Calculated properties

At the DFT (r2SCAN) level, AlMg$_{7}$ (I4/mmm, #139) shows an Al 3p electron count per atom (filled states) of 3.6 and a barycentre of the filled part of the Al 3p band referenced to the Fermi energy of -2.45 eV.